- Sn/Ni(100) (single adatom): RPBE distance to the closest Ni atom at the energetically most favorable site 2.62 Å, zad − z_top(clean) at the lowest-energy site 1.93 Å, Bader charge at the lowest-energy site 0.36 e, absolute Hirshfeld spin moment of the adatom at its most stable site 0.13 μB